DFT-PBE predicts that Co2Cu (I4/mcm, tetragonal) (external pressure of 6 GPa) has an a-axis length of 5.535 Å, a c of 4.507 Å, a ρ of 8.728 g cm⁻³, a mean distance to the closest neighbouring atom of 2.231 Å, a minimum first-shell distance around Co of 2.219 Å and a largest Co–ligand distance in the first coordination shell of 2.412 Å.